- (10-1)-oriented Cu3TiO4 surface (C2/m): DFT-r2SCAN adsorption energy of H2O calculated with this run's functional -0.61 eV
- Nd3TaN4 (C2/c): DFT-r2SCAN G-modulus 94 GPa, tensile modulus 236 GPa